DFT results

crystal, symmetry, case, functional, remark, result
In13CmSe21, P1, -, r2SCAN+rVV10, the magnetic order is undecided, largest site-resolved magnetic moment 6.72 μ_B; saturation magnetization 0.09 T; FM stabilisation energy against the most favourable competing order 0.0 meV per magnetic atom
Co7Sc4Sb4, P-43m, -, r²SCAN, -, bulk modulus K 134 GPa
GaIn3N4, I-42m, -, r²SCAN, -, shear modulus 66 GPa; elastic modulus 172 GPa
IrGa17In6O36, P1, -, HSE06, -, formation energy -1.81 eV/atom
AcB6, P-6m2, -, r²SCAN, -, formation energy -0.12 eV/atom
In25Se24, Cm, -, r2SCAN+rVV10, -, average volume per atom 29.4 Å³ per atom
Al2OsRu2Ti, Pmma, (001) surface plane, RPBE, -, RPBE adsorption energy of N -0.66 eV
W3Ti, Immm, (015) surface plane, r²SCAN, -, workfunction 4.08 eV
Sc2HgSe2S2, P-3m1, -, r2SCAN+rVV10, -, density 4.83 g cm⁻³; cohesive energy Ec 4.40 eV/atom
MgGeO3, R3c, -, r2SCAN+rVV10, -, net spin moment 0.00 μ_B/atom
Zn2Ge2As3P, C2, -, r²SCAN, -, average volume per atom 21.8 Å³ per atom
CuV2F12, P-1, -, r2SCAN+U+rVV10, -, formation energy -2.60 eV/atom
Ca3GeSe2S2, Pmn21, -, r2SCAN+rVV10, -, net spin moment 0.00 μ_B/atom
Li3Ti3Mo4Si4N16, P3m1, -, r²SCAN, -, density 4.89 g cm⁻³; E_compound − E_competing phases 48 meV per atom; cohesive energy Ec 5.70 eV/atom; electronic density of states at the Fermi level N(EF) 0.16 per eV per atom
Cd2Ca3As2S2, R-3m, -, r2SCAN+rVV10, -, bulk modulus K 59 GPa
Mo2LaSi2C, P4/mmm, (001) surface plane, r²SCAN, -, r2SCAN energy change on adsorption of H2 without dissociation -0.22 eV